{"compound": "L12 Pt₃In", "system": "point defect Ag(In), 1 in every 8 substituted", "method": "GGA-PBEsol", "near-Fermi-level density of states (DOS, window half-width ≈ 0.4 eV) [states/eV per atom]": 0.724}
{"compound": "fcc palladium", "method": "GGA-PBE", "a [Å]": 3.946, "crystal density [g/cc]": 11.50, "mean nearest-neighbour distance [Å]": 2.790, "avg. distance from Pd to its 12 NNs [Å]": 2.790, "experiment": "a = 3.89 Å (fcc, 298 K), density 12 g/cm³ (at STP)"}
{"compound": "scandium aluminum nitride Sc₂AlN₃", "space_group": "C2/m", "method": "r2SCAN meta-GGA", "average electron effective mass [m_e]": 0.35}
{"compound": "SnSiO4", "space_group": "Cmmm", "system": "neutral Sn vacancy, 24-atom cell, from the pure elements", "method": "SevenNet-l3i5 (machine-learned potential)", "ΔEf [eV]": 8.24}
{"compound": "Sc₂F₃Br₃", "system": "point defect Se(Br) in a sheet, 1 in every 12 substituted", "method": "GGA-PBE", "net spin magnetic moment per cell [μB]": 1, "max. atomic spin moment ms [μB]": 0.489}
{"compound": "orthorhombic lithium gallium disulfide (0 1 0) surface", "system": "7.9 Å thick film", "method": "PBE0@PBE", "ionisation energy [eV]": 7.51}
{"compound": "lithium silver bismuth iodide LiAgBi₂I₈", "space_group": "C2/m", "method": "MS2", "remark": "doubtful: it includes the strain energy of another functional's geometry", "mixing energy relative to AgBiI₄ and LiBiI₄ in the Imma structure [meV per atom]": 0.566}
{"compound": "t-tellurium (10-11) surface", "system": "9.6 Å thick film", "method": "GGA-PBE", "work function Φ [eV]": 4.38, "experiment": "Te (A8, P3121): work function 4.76 eV (photoelectric)"}
{"compound": "Na2SiO3", "space_group": "Cmc21", "system": "neutral Na vacancy, 36-atom cell, from the pure elements", "method": "MACE-MPA-0 (machine-learned potential)", "ΔEf [eV]": 3.08}
{"compound": "lead tin oxide PbSnO₂", "space_group": "Pmm2", "system": "free-standing 2D crystal, 2-layer stack", "method": "HSE06 hybrid DFT", "remark": "doubtful", "CBM depth below vacuum [eV]": 2.97}
{"compound": "NbMo3Se8", "space_group": "Pmm2", "method": "DFT-LDA", "calculated band gap [eV]": 0.00}
{"compound": "MoSeTe", "space_group": "P-6m2", "system": "Bi substituting for Te, 1 in 8", "method": "DFT-LDA", "remark": "doubtful: it includes the strain energy of another functional's geometry", "energy of substitution [eV]": 1.30}